{"compound": "magnesium germanium phosphide", "space_group": "I4̄2d", "system": "silver-for-magnesium substitution, 1 in 10", "method": "MS1", "remark": "doubtful: it includes the strain energy of another functional's geometry", "substitution energy [eV]": 2.33}
{"compound": "SrMg₃Cu₈", "space_group": "P3m1", "system": "cadmium-for-magnesium substitution (next to 12 Cu and 4 Mg), 1 in 9", "method": "r2SCAN+rVV10", "substitution energy [eV]": 0.25}
{"compound": "MoFeRh₁₄", "space_group": "P4/mmm", "system": "nickel-for-rhodium substitution (site 2 of 5), 1 in 28", "method": "r2SCAN", "substitution energy [eV]": -0.06}
{"compound": "Cu3Au-type Ni₃Sn", "system": "germanium-for-nickel substitution, 1 in 24", "method": "PBEsol", "substitution energy [eV]": 0.70}
{"compound": "MgLaNi₂P₂", "space_group": "P3̄m1", "system": "lithium-for-magnesium substitution, 1 in 4", "method": "PBEsol", "substitution energy [eV]": -0.20}
{"compound": "L21 MnCo₂Si", "system": "iridium-for-manganese substitution, 1 in 8", "method": "PET-OMat-S (machine-learned potential)", "substitution energy [eV]": 1.80}
{"compound": "Hf₂ZrTaS₈", "space_group": "P2/m", "system": "bismuth-for-hafnium substitution (site 1 of 2), 1 in 4", "method": "r2SCAN+D3(BJ)+SOC", "substitution energy [eV]": 5.80}
{"compound": "SnGe₃Te₄", "space_group": "Pm", "system": "copper-for-germanium substitution (site 2 of 3), 1 in 12", "method": "r2SCAN+rVV10", "substitution energy [eV]": 0.25}
{"compound": "Mg₃RhPt₂", "space_group": "P3̄m1", "system": "zinc-for-magnesium substitution (next to 4 Pt and 4 Rh), 1 in 24", "method": "LDA", "remark": "doubtful: it includes the strain energy of another functional's geometry", "substitution energy [eV]": 0.36}
{"compound": "ZnIn2S2Se2", "space_group": "P1", "system": "P substituting for S (site 2 of 2), 1 in 10", "method": "LDA", "remark": "doubtful: it includes the strain energy of another functional's geometry", "substitution energy [eV]": 2.27}
{"compound": "CaAlSi", "space_group": "I4₁md", "system": "germanium-for-silicon substitution, 1 in 10", "method": "PBEsol", "substitution energy [eV]": -0.20}
{"compound": "Cd₃ZnS₃Se", "space_group": "Cm", "system": "indium-for-zinc substitution, 1 in 4", "method": "r2SCAN", "substitution energy [eV]": 1.18}
{"compound": "Ge7SSe3Te3", "space_group": "Cm", "system": "Sb substituting for Ge (site 2 of 7), 1 in 28", "method": "PET-MAD-S 1.6 (machine-learned potential)", "substitution energy [eV]": 0.36}
{"compound": "Ga₄As₃Bi", "space_group": "C2", "system": "germanium-for-arsenic substitution (site 1 of 2), 1 in 18", "method": "LDA", "remark": "doubtful: it includes the strain energy of another functional's geometry", "substitution energy [eV]": 0.68}
{"compound": "PdAl₂", "space_group": "Fm3̄m", "system": "molybdenum-for-aluminum substitution, 1 in 32", "method": "r2SCAN", "remark": "doubtful", "substitution energy [eV]": 2.80}
{"compound": "Ba₂LaRuO₆", "space_group": "P1̄", "system": "phosphorus-for-ruthenium substitution, 1 in 4", "method": "BLYP", "remark": "not the ground state; doubtful: it includes the strain energy of another functional's geometry", "substitution energy [eV]": -1.38}